Simulation summary

formula; space group; system; method; result
AgAl3(001); P4/nmm, tetragonal; 15.8 Å film; HSE06; workfunction 4.75 eV
Al4As5Ga6P3Sb2; C2, monoclinic; -; B1WC; theoretical band-gap energy 1.44 eV
GeSbV; P4/nmm, tetragonal; -; HSE06; theoretical band-gap energy 0.00 eV
S4Te2VZr2; Cm, monoclinic; sheet, 1 layer; r2SCAN; magnetic moment 0.17 μB per atom